Computed values

| compound | case | theory | remark | result |
|---|---|---|---|---|
| Si (001) (2×1 phase, H-capped elsewhere) | band of the Ge-H stretch of GeH bonded to Ge and two Si (one mode per cell) at the reacting site after the step SbH3(g) → SbH2* + H* (at the two atoms of one dimer (bare Ge and bare Ge)), slab model with a cell area of 2.4 nm² | r2SCAN+rVV10 | not checked against measurements; this method's intensities are noisy on Si and Ge, and weak ones by twofold or more; the product may have lower forms | IR intensity per cell with the field normal to the surface 21 km/mol |
| hydroxylated (101) face of α-cristobalite SiO2 with 4.9 OH nm⁻² present as single silanols | band of the Si-O stretch of OH bonded to Si (mixed with the motion of the slab's own bonds; the higher in wavenumber of 2 such; one mode per cell) at the reacting site after the step O-H* + SiMe2(NMe2)2 → O-SiMe2(NMe2)* + HNMe2, slab model with a cell area of 1.6 nm² | PBEsol | not checked against measurements; the product may have lower forms | IR intensity per cell with the field normal to the surface 43 km/mol |
| β-Si3N4(0001) with 6.0 NH2/nm² and 6.0 NH/nm² | band of the rock of CH3 bonded to O (mixed with the bend of NH bonded to two Si; 7 modes per cell) at the reacting site after the step N-H* + Hf(OMe)4 → N-Hf(OMe)3* + MeOH, slab model with a cell area of 1.5 nm² | PBEsol | not checked against measurements; the product may have lower forms | IR intensity per cell with the field normal to the surface 190 km/mol |
| HfO2(-111) (monoclinic, hydroxylated, terminal OH 2.3/nm², bridging OH 2.3/nm²) | band of the umbrella of CH3 bonded to Si (2 modes per cell) at the reacting site after the step O-H* + SiMe2(NMe2)2 → O-SiMe2(NMe2)* + HNMe2, slab model with a cell area of 1.3 nm² | PBEsol | not checked against measurements; the product may have lower forms; rough, from few k-points | infrared band strength per cell, summed over the two in-plane axes 65 km/mol |